First-principles data

LDA run on rhombohedral manganese disulfide (MnS2) (#166) finished: electronic density of states near the Fermi level (within about 0.2 eV) = 0.391 states/eV per atom, average Fermi velocity = 2.713 10⁵ m/s, DOS spin polarization near EF = -18.56 %, largest local magnetic moment (spin contribution) = 2.910 μB [experiment: MnS2 (Pa-3): ordered moment = 5 μB (for Mn, 4.2 K)]
PBEsol run on cubic Cu7Rh (#225) finished: electronic density of states near the Fermi level (within about 0.2 eV) = 0.466 states/eV per atom, Voigt–Reuss–Hill shear modulus = 58.18 GPa, Young's modulus (Voigt–Reuss–Hill average) = 157.7 GPa, C11 = 220.7 GPa, C12 = 162.6 GPa, C44 = 92.31 GPa
SCAN run on TiCr5 (C2/m) finished: electronic density of states near the Fermi level (within about 0.2 eV) = 0.627 states/eV per atom
HISS run on Hf2ZrVN4 (Pmm2), on the lattice of Hf2ZrTaN4 finished: electronic density of states near the Fermi level (within about 0.2 eV) = 0.330 states/eV per atom
r2SCAN run on L12 TiPd3 (Pm-3m) finished: electronic density of states near the Fermi level (within about 0.2 eV) = 0.511 states/eV per atom, average Fermi velocity = 2.264 10⁵ m/s
r2SCAN run on hexagonal Co5W (#189) finished: electronic density of states near the Fermi level (within about 0.2 eV) = 0.958 states/eV per atom, DOS spin polarization near EF = -39.33 %, largest local magnetic moment (spin contribution) = 1.550 μB
MS1 run on TaMoRh6 (P-6m2) finished: electronic density of states near the Fermi level (within about 0.2 eV) = 0.632 states/eV per atom
PBEsol run on monoclinic V5Ti (#12) finished: electronic density of states near the Fermi level (within about 0.2 eV) = 1.730 states/eV per atom
v2-sregTM run on Sr2Fe2OS2Cl2 (I4/mmm), -1% uniaxial strain along [001] finished: electronic density of states near the Fermi level (within about 0.2 eV) = 0.513 states/eV per atom, DOS spin polarization near EF = -25.29 %, largest local magnetic moment (spin contribution) = 3.481 μB
r2SCAN run on orthorhombic Sn3CoRe2 (#65) (remark: doubtful: the cells may be in different spin or electronic states, so their differences needn't come from the stated change) finished: electronic density of states near the Fermi level (within about 0.2 eV) = 0.705 states/eV per atom
AM05 run on hexagonal InTa3 (#194) finished: electronic density of states near the Fermi level (within about 0.2 eV) = 1.342 states/eV per atom
HISS+SOC run on SnMoSe4 (Cm) finished: electronic density of states near the Fermi level (within about 0.2 eV) = 0.309 states/eV per atom